Simulation summary

crystal, space group, case, functional, remark, result
CGe₃Si₂, #156, -, PET-OMAD-S (machine-learned potential), -, formation energy 0.35 eV per atom
CaFeIrGe2, I-4m2, -, r2SCAN, doubtful, formation energy -0.49 eV per atom
GeNi₃Pd₃Si₅, #99, -, PET-OMat-S (machine-learned potential), -, formation energy -0.41 eV per atom
Se3Te2, Cc, -, HSE06+D3(BJ), -, m_e* 0.40 m0
Se2S, P1, -3.6% biaxial strain in the (001) plane, HSE06+D3, -, distance from S to its farthest first-shell neighbor 2.188 Å; lattice strain perpendicular to the (001) planes 2.273 %
Rh3Ni3Cu, Cm, on the lattice of Co3Ni3Cu, PBEsol, -, density of states N(E) averaged over approximately E_F ± 0.2 eV 1.525 states/eV per atom
CdSn₅Te₆, #12, uniaxial [010] strain of +3%, HSE06, -, calculated bandgap energy 0.00 eV
MoO₈SrTl₂W, #160, -, PET-OMAD-S (machine-learned potential), -, minimum optical phonon frequency ω_min at the Γ point (imaginary modes negative) -54.78 cm⁻¹